{"compound": "low-density amorphous InGaZnO₄ (5.53 g/cm³)", "system": "O atom (bonded to 1 In, 1 Ga and 1 Zn; 3.79 Å from the defect) at an O vacancy (charge 0; the missing O was bonded to 1 In, 1 Ga and 1 Zn; nearest metals Zn at 2.2 Å, In at 2.2 Å, Ga at 2.6 Å, Zn at 3.2 Å and Zn at 3.3 Å)", "method": "HSE06 on r²SCAN geometries", "remark": "such values missed their lab check; a learned potential made the glass; it may ionize in a larger cell; the sign means little, as η is near 1", "¹⁷O NMR quadrupolar coupling parameter C_Q [MHz]": -4.89}